First-principles data

According to r2SCAN meta-GGA, the 12 non-hydroxyl O atoms (those within 4 Å of the defect) at interstitial H (charge +1; as a hydroxyl; nearest metals Ga at 2.4 Å, Ga at 2.6 Å, Zn at 2.6 Å, Zn at 2.9 Å and Ga at 3.0 Å) in low-density amorphous InGaZnO4 (5.53 g/cm³) (remark: not checked against measurements; a learned potential made the glass; without the cell's charged background, about 0.2 eV higher per unit of positive charge) has a mean initial-state O 1s binding-energy shift (relative to the same atoms without the defect) of 0.17 eV.